DFT results

Q: What does DFT (r2SCAN) give for Sn4Si3C (#156) (+2.25% biaxial strain in the (0001) plane, other dimensions held) (remark: without LO-TO splitting)?
A: The highest zone-center phonon is 529 cm⁻¹.

Task: estimate the WC result for RuO2 (P42/mnm) (-1.5% biaxial strain in the (001) plane).
Answer: density of states within about 0.2 eV of the Fermi level 0.553 states/eV per atom

Task: estimate the DFT (r2SCAN) result for CuGa3P2Se2 (P-4m2) (remark: without LO-TO splitting).
Answer: highest zone-center phonon 373 cm⁻¹

Q: What does DFT-PBEsol give for Mg5S2Se3 (Imm2) (remark: without LO-TO splitting)?
A: The highest zone-center phonon is 361 cm⁻¹.

Q: What does DFT-PBEsol give for BaCrF6 (#166)?
A: The magnetic moment is 0.25 μB per atom.

Q: What does r2SCAN0 give for ordered AlSe0.5S0.5 (#8)?
A: The theoretical band gap is 3.09 eV.

Task: estimate the DFT-PBEsol result for Zr2TiCu (P4/mmm) (+1% biaxial strain in the (100) plane).
Answer: lowest optical phonon at the zone centre (negative if imaginary) 112.9 cm⁻¹

Q: What does DFT (r2SCAN) give for MnSnO3 (#148) (on the lattice of MgSnO3)?
A: The lowest optical phonon at the zone centre (negative if imaginary) is 147.4 cm⁻¹.

Q: What does WC give for PdNi4AlP (#123)?
A: The density of states within about 0.2 eV of the Fermi level is 0.188 states/eV per atom.

Task: estimate the DFT (r2SCAN) result for CsBrF2 (#58) (+1% biaxial strain in the (010) plane).
Answer: static dielectric constant 5.2

Q: What does DFT-PBEsol give for orthorhombic LaGaO3 (#62) (+0.75% biaxial strain in the (001) plane)?
A: The energy relative to the unstrained cell is 1.046 meV/atom and the mean in-plane stress, positive in tension is 1.864 GPa.

Task: estimate the DFT (r2SCAN) result for CaFe2Al3 (#123).
Answer: lowest optical phonon at the zone centre (negative if imaginary) 113.6 cm⁻¹